DFT results

When Au3Mg6Sr2 [P-62m] is calculated with r²SCAN, the electric field gradient Vzz at Sr is -1.23 ×10²¹ V/m², the (Vxx − Vyy)/Vzz at the Sr site is 0.00, the magnitude of the Sr quadrupole coupling constant is 9.10 MHz and the highest pure quadrupole resonance frequency of strontium is 1.52 MHz. When C8H12Cl4N4Sn [P21/c] is calculated with r2SCAN+rVV10, the electric field gradient Vzz at Sn is -52.8 ×10²¹ V/m² and the (Vxx − Vyy)/Vzz at the Sn site is 0.09. When Ni5PSc [P4/mmm] is calculated with r²SCAN, the electric field gradient Vzz at Sc is 0.08 ×10²¹ V/m², the (Vxx − Vyy)/Vzz at the Sc site is 0.00, the magnitude of the Sc quadrupole coupling constant is 0.441 MHz, the highest pure quadrupole resonance frequency of scandium is 0.094 MHz, the electric field gradient Vzz at P is 2.33 ×10²¹ V/m² and the (Vxx − Vyy)/Vzz at the P site is 0.00. We ran r²SCAN on MnRhGe [P63/mmc] and found that its electric field gradient Vzz at Ge is 12.2 ×10²¹ V/m², its (Vxx − Vyy)/Vzz at the Ge site is 0.00, its magnitude of the Ge quadrupole coupling constant is 57.6 MHz and its highest pure quadrupole resonance frequency of germanium is 9.60 MHz.